DFT results

We ran transition-state theory on r²SCAN+rVV10 (no better than guessing on published processes) on the initial uptake of tricarbonyl(trimethylenemethane)ruthenium after the inhibitor trimethoxy(propyl)silane (100 Pa; a layer with a one-molecule gap in each cell wherever it stays) on bare Ru(0001) vs. a-TiO2 (4.1 OH/nm²) (precursor pressure at the surface 10 Pa) (remark: this method missed its lab check on sticking probabilities; first steps on ideal surfaces, not a film's selectivity; one patch of a glass that a learned potential made; this approach missed its lab check on selectivity; uptake on Ru(0001) may be too high) and found that its log10 of the uptake rate on Ru(0001) over that on TiO2 (150 °C) is 11.0.